Q: What does DFT-PBEsol give for ScMo5 (space group Cmmm, No. 65)?
A: The elastic Debye temperature θD is 431.8 K.

Q: What does PET-MAD-S 1.6 (machine-learned potential) give for SrMgZn2Ge2 (space group P-3m1, No. 164) (remark: without LO-TO splitting)?
A: The maximum zone-center phonon frequency (no LO-TO splitting) is 225 cm-1.

Q: What does DFT (LDA) give for MgCd3S2Se2 (space group R-3m) (remark: doubtful: it includes the strain energy of another functional's geometry)?
A: The ΔEf is -0.7 eV/atom.

Task: estimate the MACE-MPA-0 (machine-learned potential) result for Cs2Hg3Pb2S8 (space group P-1, No. 2).
Answer: ΔEf -0.4 eV/atom

Task: estimate the DFT-PBEsol result for In5P4As (space group R3m) (remark: without LO-TO splitting).
Answer: maximum zone-center phonon frequency (no LO-TO splitting) 327 cm-1

Task: estimate the DFT-PBEsol result for BaLaTe2 (space group R-3m, No. 166).
Answer: near-Fermi-level density of states (DOS, window half-width ≈ 0.2 eV) 0.500 states/eV per atom, average electron speed at the Fermi level 5.299 10⁵ m/s, isotropic shear modulus μ (Hill approximation) 23.06 GPa, E_VRH 59.13 GPa, elastic stiffness coefficient c11 74.27 GPa and elastic stiffness coefficient c12 22.77 GPa

Q: What does DFT-r2SCAN give for Mg2Zn3S5 (space group R3m, No. 160) (+2.25% shear strain between [1-100] and [11-20])?
A: The elastic strain energy is 0.934 meV atom⁻¹ and the σ_shear is 0.640 GPa.

Task: estimate the DFT-r2SCAN result for HfCuGe (space group P-6m2).
Answer: mean atomic volume 16 Å^3/atom

Task: estimate the DFT-r2SCAN result for LaAg3AuIn (space group R3m, No. 160).
Answer: mean atomic volume 21 Å^3/atom

Q: What does DFT-r2SCAN give for Sr2InO3F (space group P4/nmm)?
A: The hole eff. mass (directional harmonic avg.) is 0.840 m_e.

Task: estimate the SevenNet-l3i5 (machine-learned potential) result for Rb2AgAlI6 (space group Fm-3m, No. 225).
Answer: mean atomic volume 40 Å^3/atom

Task: estimate the DFT-HSE06 result for Fe3Ni3SbAs2 (space group P-62m, No. 189) (remark: not the ground state).
Answer: ΔEf -0.2 eV/atom

Task: estimate the HSEsol result for Ni2InSn (space group P63/mmc).
Answer: near-Fermi-level density of states (DOS, window half-width ≈ 0.2 eV) 0.243 states/eV per atom

Task: estimate the DFT-PBEsol result for ZnBiS2Cl (space group C2/m, No. 12) (remark: without LO-TO splitting).
Answer: maximum zone-center phonon frequency (no LO-TO splitting) 335 cm-1

Task: estimate the DFT-PBEsol result for MgZnS2 (space group Pna2_1, No. 33).
Answer: mean atomic volume 21 Å^3/atom

Q: What does rev-vdW-DF2 give for TiTaGe (space group I4/mmm)?
A: The near-Fermi-level density of states (DOS, window half-width ≈ 0.2 eV) is 0.574 states/eV per atom.

Task: estimate the DFT-r2SCAN result for In2Ga3As4Sb (space group I-4m2, No. 119) (remark: doubtful: the gap is so narrow that the bands may be crossed or inverted).
Answer: computed Eg 0.1 eV

Q: What does DFT-r2SCAN give for B3N2P (space group Imm2) (-1% biaxial strain in the (100) plane)?
A: The lowest ω_opt(Γ) (< 0 if imaginary) is 383.0 cm-1, the average lattice thermal conductivity at 300 K is 176.7 W m-1 K-1 and the isotopically pure lattice thermal conductivity κ_pure at 300 K, averaged over x, y and z is 199.3 W m-1 K-1.

Task: estimate the DFT-PBEsol result for MnIn (space group P6/mmm, No. 191) (+2% uniaxial strain along [11-20]).
Answer: near-Fermi-level density of states (DOS, window half-width ≈ 0.2 eV) 1.016 states/eV per atom, spin polarisation near the Fermi level -52.21 %, highest spin magnetic moment among all atomic sites 2.957 μ_B, elastic strain energy 1.332 meV atom⁻¹ and uniaxial stress σ (positive in tension) 1.375 GPa

Task: estimate the optB88-vdW result for AuIn (space group Pm-3m, No. 221).
Answer: near-Fermi-level density of states (DOS, window half-width ≈ 0.2 eV) 0.393 states/eV per atom and average electron speed at the Fermi level 11.36 10⁵ m/s

Q: What does DFT (LDA) give for NbAlW10 (space group P-1, No. 2)?
A: The near-Fermi-level density of states (DOS, window half-width ≈ 0.4 eV) is 0.540 states/eV per atom.

Task: estimate the HSE06+D3(BJ) result for H4SnP2F2 (space group C2/m, No. 12).
Answer: computed direct gap Eg,dir 2.370 eV and hole eff. mass (directional harmonic avg.) 0.451 m_e

Q: What does DFT-HSE06 give for Li6YLuAs4 (space group C2/m, No. 12)?
A: The lowest ω_opt(Γ) (< 0 if imaginary) is 86.34 cm-1.

Q: What does DFT (LDA) give for strontium superoxide (space group P2/m, No. 10)?
A: The ΔEf is -1.4 eV/atom.